Computed values

rhombohedral PtSnHfSe6 [R3, #146], +2.4% equibiaxial strain in (0001) by rVV10 → lowest zone-centre optic mode frequency (negative when imaginary) 26.61 cm^-1
tetragonal Ga2RhRu [P4/mmm, #123] by HSE06 → lowest zone-centre optic mode frequency (negative when imaginary) 118.1 cm^-1
tetragonal Pb3GaHf2 [P-4m2, #115], pressure: 3 GPa by r2SCAN → lowest zone-centre optic mode frequency (negative when imaginary) 29.37 cm^-1
Ti3Ir [Cmcm] by PET-OMAD-S (machine-learned potential) → lowest zone-centre optic mode frequency (negative when imaginary) 102.4 cm^-1
tetragonal Al4NP2As [P-4m2, #115] by GFN1-xTB (tight binding) → lowest zone-centre optic mode frequency (negative when imaginary) 62.16 cm^-1
tetragonal Sn2CuPd3 [P4/mmm, #123] by PBEsol → lowest zone-centre optic mode frequency (negative when imaginary) 59.16 cm^-1
cubic Sn6SiO8 [F-43m, #216], pressure: 10 GPa by HISS → lowest zone-centre optic mode frequency (negative when imaginary) -112.4 cm^-1
Rb2SnBr6 [I4/m] by PBEsol → lowest zone-centre optic mode frequency (negative when imaginary) 20.88 cm^-1, average high-frequency dielectric constant 3.647, direction-averaged n(0) 1.910
HfTiMoPt [P4mm] by r2SCAN → lowest zone-centre optic mode frequency (negative when imaginary) 100.7 cm^-1
TaRhGe [F-43m] by PBEsol → lowest zone-centre optic mode frequency (negative when imaginary) 183.8 cm^-1, average high-frequency dielectric constant 19.32, direction-averaged n(0) 4.396, birefringence (n_e − n_o) 0.000
WAlO4 [C2/m] by PET-OMAD-S+D3(BJ) (machine-learned potential) → lowest zone-centre optic mode frequency (negative when imaginary) 164.2 cm^-1
rhombohedral Pb5Se4Te [R-3m, #166] by r2SCAN → lowest zone-centre optic mode frequency (negative when imaginary) 21.31 cm^-1
rhombohedral MgSe2 [R-3m, #166] by AM05 → lowest zone-centre optic mode frequency (negative when imaginary) 85.11 cm^-1
Sc5RuAl4 [P4/mmm] by PET-MAD-S 1.6 (machine-learned potential) → lowest zone-centre optic mode frequency (negative when imaginary) 87.04 cm^-1
BaCaPBr [R-3m] by PET-OMat-S (machine-learned potential) (remark: doubtful: it relaxed to a cell whose proportions differ from the given one's by over 8%) → lowest zone-centre optic mode frequency (negative when imaginary) 32.28 cm^-1, average κ_L at 300 K 1.479 W/(m K), κ_L (⊥ c, 300 K) 2.118 W/(m K), lattice thermal conductivity κ_L along c at 300 K 0.200 W/(m K), average lattice thermal conductivity of the isotopically pure crystal at 300 K 1.484 W/(m K)
Sn3NO4F3 [R3] by SevenNet-0 (machine-learned potential) → lowest zone-centre optic mode frequency (negative when imaginary) 57.41 cm^-1